CuAu3 (Pm-3m) (on the lattice of LiAu3) was studied in DFT (r2SCAN) (remark: doubtful), where its density of states within about 0.2 eV of the Fermi energy equals 0.248 states/eV per atom and its mean Fermi velocity ⟨v$_{F}$⟩ equals 9.587 10⁵ m/s.
Within DFT-LDA, VWN$_{2}$ (Imm2) ([100] axis strained uniaxially by -3%) is found to have a density of states within about 0.2 eV of the Fermi energy of 0.489 states/eV per atom and a mean Fermi velocity ⟨v$_{F}$⟩ of 4.241 10⁵ m/s.